Calculated properties

Calculations on Ca(O2)2 in I4/mcm with r2SCAN yield a largest atomic moment of 0.27 μB, a magnetisation of 0.00 T and a lead of parallel spins over the best other order of -11.9 meV per magnetic atom.
With r2SCAN, we obtain for NdMnGe in Pnma, #62 a formation energy of -0.7 eV/atom.
Calculations on CaNiSn in P21/c with r2SCAN yield a calculated band gap of 0.0 eV.
With HSE06 with spin-orbit coupling, we obtain for Ra2AcSbO6 in R-3 an excess of the least direct gap over the band gap by HSE06 with spin-orbit coupling of 0.38 eV and a narrowing of HSE06's band gap by spin-orbit coupling of 0.23 eV.
With r2SCAN, we obtain for ZrCCl8 in P-1, #2 a net magnetic moment of 0.0 μB/atom.
Calculations on MnBr3 in R-3c, #167 with r2SCAN yield a net magnetic moment of 1.0 μB/atom.
With r²SCAN+U+rVV10, we obtain for NaVWCl6 in P-31c, #163 a largest atomic moment of 2.41 μB and a magnetisation of 0.00 T.
With r2SCAN, we obtain for NiAs-type FeN a density of 6.69 g/cm³, an energy above competing phases of 161 meV/atom, a cohesive energy of 4.70 eV/atom and a states at Fermi level of 0.26 per eV per atom.
Calculations on Bi(OH)F2 in P1, #1 with r²SCAN+rVV10 yield a volume of 12 Å³/atom.
Calculations on ScTa4N5 in P63/mmc with r2SCAN yield a formation energy of -1.5 eV/atom.
With r2SCAN, we obtain for LiPtAs in P213 a volume of 19 Å³/atom.
Calculations on IrCuB in Fdd2, #43 with r2SCAN yield a bulk modulus of 202 GPa.
With r2SCAN, we obtain for Au4IrO4 in I4/m, #87 a volume of 23 Å³/atom.
When MnBe2 (P63/mmc) is measured, the density is 4.494 g/cm³ (X-ray density). With r2SCAN, we obtain for MnBe2 in Fd-3m, #227 a density of 4.32 g/cm³, an energy above competing phases of -118 meV/atom, a cohesive energy of 3.85 eV/atom and a states at Fermi level of 0.19 per eV per atom.
With r2SCAN, we obtain for LiTm2Mg2Re in P4/mmm, #123 (remark: 4f moments left out) a net magnetic moment of 0.0 μB/atom.
With r²SCAN+rVV10, we obtain for Eu3PI3 in Cc, #9 a density of 6.19 g/cm³, an energy above competing phases of 130 meV/atom and a cohesive energy of 3.80 eV/atom.